HfLiON (I41md, tetragonal) by DFT-r2SCAN -> ion-clamped dielectric constant (r²SCAN) 5.34
TlAsO2 (Cc, monoclinic) by DFT-r2SCAN -> ion-clamped dielectric constant (r²SCAN) 4.74
Al2GaN3 (Cm, monoclinic) by DFT-r2SCAN -> ion-clamped dielectric constant (r²SCAN) 4.57
silicon-I by DFT-r2SCAN -> ion-clamped dielectric constant (r²SCAN) 11.71 [measured: electronic permittivity = 11.9 (diamond, 298 K)]
CdLi2GeS4 (Pmn21, orthorhombic) by DFT-r2SCAN -> ion-clamped dielectric constant (r²SCAN) 4.54
InCu2BSe4 (I-4, tetragonal) by DFT-r2SCAN -> ion-clamped dielectric constant (r²SCAN) 9.33
ordered Ga0.25Al0.75N (Cm, monoclinic) by DFT-r2SCAN -> ion-clamped dielectric constant (r²SCAN) 4.47
CdAg2GeSeS3 (Cm, monoclinic) by DFT-r2SCAN -> ion-clamped dielectric constant (r²SCAN) 7.00